Computed values

According to LDA, HfW2VN2 in P4mm has a calculated energy gap of 0.00 eV. At the PBEsol level, SrYMg$_4$ in P6$_3$mc (remark: doubtful) shows a density of states within about 0.4 eV of the Fermi energy of 0.925 states/eV per atom. At the PBE level, TaZr$_4$Ti$_3$Si$_8$ in Pm shows a cell volume per atom of 16.4 Å³/atom. At the revPBE level, RbCsCuBr$_4$ in I$\bar{4}$m2 (remark: doubtful: the run may have ended in a false, metastable or unconverged electronic or spin state) shows a highest spin moment of any atom of 0.000 μB.